{"formula": "Ba2Ti5O9", "sg": "Pmm2, #25", "xc": "DFT-HSE06", "calculated lowest direct bandgap [eV]": 0.63}
{"formula": "Tl2SeCl6", "sg": "Fm-3m, #225", "xc": "DFT-HSE06", "calculated lowest direct bandgap [eV]": 3.28, "calculated band gap in the presence of spin-orbit coupling [eV]": 3.03, "calculated direct band gap with SOC [eV]": 3.26}
{"formula": "Rb2Pm2US6", "sg": "C2/m", "xc": "DFT-HSE06", "remark": "4f levels left out", "calculated lowest direct bandgap [eV]": 2.77}
{"formula": "K3Sr2US6", "sg": "C2/m", "xc": "DFT-HSE06", "calculated lowest direct bandgap [eV]": 2.90}